Crystal	Symmetry	Case	Method	Remark	Result
CoLaGe	P4/nmm	-2.25% biaxial strain in the (001) plane	r²SCAN	doubtful: it relaxed to a cell whose proportions differ from the given one's by over 8%	density of states within about 0.2 eV of the Fermi level 0.814 states/eV per atom; spin polarisation near the Fermi level -21.48 %; largest spin moment on one atom 1.058 μB; energy relative to the unstrained cell 5.169 meV/atom; mean in-plane stress, positive in tension -0.771 GPa
ZnNi2Si2	C2/m	-	LDA	-	density of states within about 0.2 eV of the Fermi level 0.309 states/eV per atom
In2MgSe4	I422	at 4 GPa	PET-OMat-S (machine-learned potential)	-	volume 24.4 Å³ per atom
W5Si3	I4/mcm	-	r²SCAN	-	volume 14.3 Å³ per atom
Zr2HfS3Se3	Cm	-	HSE06+D3(BJ)	-	calculated smallest direct gap 1.628 eV
PdPt3Fe4	C2/m	-	PET-OMat-S (machine-learned potential)	-	volume 13.0 Å³ per atom
Pt4RhCuTi6	Fmmm	-	HSE	-	calculated band gap 0.00 eV
Bi2AsS2	C2/m	-	r²SCAN	-	volume 26.6 Å³ per atom
In4Pd4Co4Zr3Hf	P-43m	-	r²SCAN	-	formation energy -0.52 eV per atom
InAl4PSb4	I-4	-	WC	doubtful: it includes the strain energy of another functional's geometry	formation energy -0.20 eV per atom
Sc4SeSTe4	Pm	-	OFR2	-	mean electron effective mass 0.55 electron masses
Al3B3N4As2	P3m1	-	HSE	-	formation energy -0.48 eV per atom
Zn4Cu3Ag	P4/mmm	-0.75% uniaxial strain along [001]	r2SCAN-L	-	density of states within about 0.2 eV of the Fermi level 0.241 states/eV per atom
Cu3Au-type Ir3Zr	-	-	HSE03	-	calculated band gap 0.00 eV
SnSc5S4	I4/m	-	GGA-PBEsol	-	formation energy -1.66 eV per atom
CuScBaSe3	Cmcm	-3% uniaxial strain along [100]	r²SCAN	-	volume 23.8 Å³ per atom
CaPAsO6	P312	-	vdW-DF	-	calculated band gap 4.61 eV
BiAsTe3	C2/m	-	B3PW91	-	calculated smallest direct gap 0.887 eV
Ag2CaBaAs2	P-3m1	-1.5% uniaxial strain along [11-20]	GGA-PBEsol	-	energy relative to the unstrained cell 1.789 meV/atom; uniaxial stress, positive in tension -1.567 GPa
W2S3Se	R3m	R3m order with 5% unlike pairs	PET-OMAD-S+D3(BJ) (machine-learned potential)	-	energy relative to the R3m order with 20% unlike pairs 2.219 meV/atom
Ca2ZnO3	P-3m1	-	GGA-PBEsol	-	calculated band gap 3.07 eV
SnTiS4	P-4m2	-	PET-OMat-S (machine-learned potential)	-	volume 22.3 Å³ per atom
IrRhBaSi2	I-4m2	-	r²SCAN	-	volume 20.6 Å³ per atom
SnYLa2Sb	Pmc21	-	r²SCAN	-	calculated band gap 0.00 eV
Ba4Ru2SO7	C2/m	-	r2SCAN+rVV10	-	volume 16.2 Å³ per atom
CeSF	P4/nmm	-0.75% biaxial strain in the (001) plane	r²SCAN	-	spin polarisation near the Fermi level 97.72 %; largest spin moment on one atom 0.934 μB
AlScHgSe2Te2	C2	-	GW (G0W0@r2SCAN)	-	calculated band gap 1.88 eV
Ga3Co4Ge	R3	-	HSE	-	net magnetic moment 0.62 μB per atom
Y3Co7Pt2	R-3m	-	HSE	doubtful	formation energy -0.44 eV per atom
ZnCuRhY3Mg3	P-62c	+1.12% shear strain between [1-100] and [11-20]	r²SCAN	-	mean distance to the nearest neighbour 2.829 Å; shortest distance from Y to its first shell of neighbours 2.982 Å; longest distance from Y to its first shell of neighbours 3.395 Å
Pd2IrLa3Mg3	P-62m	-	r2SCAN+rVV10	-	density of states within about 0.2 eV of the Fermi level 0.652 states/eV per atom
SnMg5S5Se	Pm	-	PET-OMat-S (machine-learned potential)	-	volume 19.6 Å³ per atom